Computed values

Task: estimate the RPBE result for the (001) surface of La4Bi3Te (space group I4/mmm) (remark: on the La2BiTe side of (001), next to Bi and La, at a higher saddle than the lowest, with the bond at 1.28 Å).
Answer: RPBE energy of the N2 dissociation transition state relative to the gas-phase molecule and clean surface 2.37 eV

Task: estimate the RPBE result for the (010) surface of YTh2GeSi4 (space group Cmcm) (remark: on (010), next to Ge and Y, at a higher saddle than the lowest, with the bond at 1.90 Å).
Answer: RPBE energy of the N2 dissociation transition state relative to the gas-phase molecule and clean surface 1.65 eV

Task: estimate the RPBE result for a (001)-oriented CaCu3Al2 surface (space group Cmmm) (remark: on the CuAl2 side of (001), next to Al, Ca and Cu).
Answer: RPBE energy of the N2 dissociation transition state relative to the gas-phase molecule and clean surface 1.45 eV and RPBE dissociative adsorption energy of N2 (adjacent fragments) -1.11 eV

Q: What does RPBE give for the (001) surface of La2PbBi (space group Pmmn) (remark: on the La side of (001), next to La and Pb, at a higher saddle than the lowest, with the bond at 2.09 Å)?
A: The RPBE energy of the N2 dissociation transition state relative to the gas-phase molecule and clean surface is 1.25 eV.

Q: What does RPBE give for a (100)-oriented La4ZnTe3 surface (space group Pm-3m) (remark: on the La2ZnTe side of (100), next to La and Zn, at a higher saddle than the lowest, with the bond at 2.06 Å)?
A: The RPBE energy of the N2 dissociation transition state relative to the gas-phase molecule and clean surface is 0.31 eV.

Task: estimate the RPBE result for a (100)-oriented Sc4Pt3Sn surface (space group P4/mmm) (remark: on the ScPt side of (100), next to Pt and Sc, at a higher saddle than the lowest, with the bond at 1.79 Å).
Answer: RPBE energy of the N2 dissociation transition state relative to the gas-phase molecule and clean surface 0.66 eV

Q: What does RPBE give for a (0001)-oriented Zn6Al10B surface (space group R3m) (remark: on the ZnAl3 side of (0001), next to Al and Zn, at a higher saddle than the lowest, with the bond at 1.77 Å)?
A: The RPBE energy of the N2 dissociation transition state relative to the gas-phase molecule and clean surface is 1.88 eV.

Task: estimate the RPBE result for a (11-21)-oriented LaRu3B2 surface (space group P6/mmm) (remark: on (11−21), next to B, La and Ru, at a higher saddle than the lowest, with the bond at 1.24 Å).
Answer: RPBE energy of the N2 dissociation transition state relative to the gas-phase molecule and clean surface 0.23 eV